r2SCAN-D4//ωB97X-D3(BJ) gives the removal of one fluorine atom from an isolated SiF(OH) molecule to leave Si(OH) (remark: not checked against measurements) a BDE at 0 K of 6.42 eV.
B2GP-PLYP-D3(BJ)//ωB97X-D3(BJ) predicts that the reaction GeF2(NH2)(g) → GeF2(g) + NH2(g) (remark: not checked against measurements) has a BDE at 0 K of 1.36 eV.
B2GP-PLYP-D3(BJ)//ωB97X-D3(BJ) gives the gas-phase dissociation SeH(OiPr) → SeH + OiPr (remark: not checked against measurements) a BDE at 0 K of 2.21 eV.
PBE0-D3(BJ)//ωB97X-D3(BJ) gives the gas-phase dissociation GaMe2(iPr) → GaMe2 + iPr (remark: not checked against measurements) a BDE at 0 K of 2.67 eV.
CCSD(T)//ωB97X-D3(BJ) predicts that the reaction MgF(NH2)(g) → MgF(g) + NH2(g) (remark: not checked against measurements) has a BDE at 0 K of 3.57 eV.
ωB97M-V//ωB97X-D3(BJ) predicts that the gas-phase dissociation MoCp(allyl)(CO)2 → MoCp(CO)2 + allyl (remark: not checked against measurements) has a BDE at 0 K of 3.37 eV.
r2SCAN-D4//ωB97X-D3(BJ) predicts that the gas-phase dissociation SnCl2(AsH3) → SnCl(AsH3) + Cl (remark: not checked against measurements) has a BDE at 0 K of 3.97 eV.
CCSD(T)//ωB97X-D3(BJ) gives the removal of one fluorine atom from an isolated ZrF3Cl molecule to leave ZrF2Cl (remark: not checked against measurements) a BDE at 0 K of 6.67 eV.
ωB97M-V//ωB97X-D3(BJ) gives the removal of one hydrogen atom from an isolated SnHBr2 molecule to leave SnBr2 (remark: not checked against measurements) a BDE at 0 K of 1.12 eV.
CCSD(T)//ωB97X-D3(BJ) predicts that the gas-phase dissociation HNCO → HNC + O (parent molecule: isocyanic acid) (remark: not checked against measurements) has a BDE at 0 K of 5.65 eV.
r2SCAN-D4//ωB97X-D3(BJ) predicts that the gas-phase dissociation InMe2(hfac) → InMe2 + hfac (hfac: hexafluoroacetylacetonato) (remark: not checked against measurements) has a BDE at 0 K of 4.37 eV.
B2GP-PLYP-D3(BJ)//ωB97X-D3(BJ) predicts that the reaction W(C6H6)(CO)3(g) → W(C6H6)(CO)2(g) + CO(g) (remark: not checked against measurements) has a BDE at 0 K of 2.72 eV.
ωB97M-V//ωB97X-D3(BJ) gives the gas-phase dissociation InMe(acac) → In(acac) + CH3 (acac: acetylacetonato) (remark: not checked against measurements) a BDE at 0 K of 0.75 eV.
r2SCAN-D4//ωB97X-D3(BJ) gives the removal of one bromine atom from an isolated SiH2Br molecule to leave SiH2 (remark: not checked against measurements) a BDE at 0 K of 3.40 eV.
CCSD(T)//ωB97X-D3(BJ) predicts that the gas-phase dissociation CH3CHFCH3 → iPr + F (parent molecule: 2-fluoropropane) (remark: not checked against measurements) has a BDE at 0 K of 4.89 eV.
PBE0-D3(BJ)//ωB97X-D3(BJ) predicts that the removal of one chlorine atom from an isolated SiCl(OSiH3) molecule to leave Si(OSiH3) (remark: not checked against measurements) has a BDE at 0 K of 4.61 eV.
PBE0-D3(BJ)//ωB97X-D3(BJ) gives the gas-phase dissociation AlMe(OMe)2 → AlMe(OMe) + OCH3 (remark: not checked against measurements) a BDE at 0 K of 4.62 eV.
B2GP-PLYP-D3(BJ)//ωB97X-D3(BJ) predicts that the gas-phase dissociation SiH(OEt) → SiH + OEt (remark: not checked against measurements; a structure keeps a stray imaginary mode) has a BDE at 0 K of 4.64 eV.
CCSD(T)//ωB97X-D3(BJ) gives the reaction CoCl2(OH)(g) → CoCl2(g) + OH(g) (remark: not checked against measurements) a BDE at 0 K of 2.03 eV.
r2SCAN-D4//ωB97X-D3(BJ) predicts that the gas-phase dissociation HfMe4 → HfMe3 + CH3 (remark: not checked against measurements) has a BDE at 0 K of 3.31 eV.
B2GP-PLYP-D3(BJ)//ωB97X-D3(BJ) gives the gas-phase dissociation SiMe3(NEtMe) → SiMe3 + NEtMe (remark: not checked against measurements) a BDE at 0 K of 4.01 eV.
B2GP-PLYP-D3(BJ)//ωB97X-D3(BJ) predicts that the gas-phase dissociation GaF3(OMe2) → GaF2(OMe2) + F (remark: not checked against measurements) has a BDE at 0 K of 5.62 eV.
PBE0-D3(BJ)//ωB97X-D3(BJ) predicts that the reaction Co(SiCl3)(CO)2(g) → Co(CO)2(g) + SiCl3(g) (remark: not checked against measurements; the double hybrid and the other functionals disagree; a ground state's spin is unsure) has a BDE at 0 K of 2.16 eV.
B2GP-PLYP-D3(BJ)//ωB97X-D3(BJ) predicts that the gas-phase dissociation SH(OMe) → S(OMe) + H (remark: not checked against measurements) has a BDE at 0 K of 3.14 eV.
PBE0-D3(BJ)//ωB97X-D3(BJ) predicts that the gas-phase dissociation Zn(allyl)Cl → ZnCl + allyl (remark: not checked against measurements) has a BDE at 0 K of 2.35 eV.
r2SCAN-D4//ωB97X-D3(BJ) predicts that the gas-phase dissociation ZnEt(OSiMe3) → Zn(OSiMe3) + C2H5 (remark: not checked against measurements) has a BDE at 0 K of 2.79 eV.
PBE0-D3(BJ)//ωB97X-D3(BJ) gives the gas-phase dissociation Fe(C2H4)(CO)3 → Fe(C2H4)(CO)2 + CO (remark: not checked against measurements; a ground state's spin is unsure) a BDE at 0 K of 1.18 eV.
r2SCAN-D4//ωB97X-D3(BJ) gives the gas-phase dissociation SbH2(NMe2) → SbH(NMe2) + H (remark: not checked against measurements) a BDE at 0 K of 2.54 eV.
r2SCAN-D4//ωB97X-D3(BJ) predicts that the reaction Ni(C2H4)(CO)(g) → Ni(CO)(g) + C2H4(g) (remark: not checked against measurements) has a BDE at 0 K of 2.00 eV.
CCSD(T)//ωB97X-D3(BJ) predicts that the gas-phase dissociation TeBr4 → TeBr3 + Br (remark: not checked against measurements) has a BDE at 0 K of 1.80 eV.
ωB97M-V//ωB97X-D3(BJ) gives the reaction CH3CF2CH3(g) → CH3CF2(g) + CH3(g) (parent molecule: 2,2-difluoropropane) (remark: not checked against measurements) a BDE at 0 K of 4.10 eV.
B2GP-PLYP-D3(BJ)//ωB97X-D3(BJ) predicts that the gas-phase dissociation OsOCl2 → OsCl2 + O (remark: not checked against measurements) has a BDE at 0 K of 6.01 eV.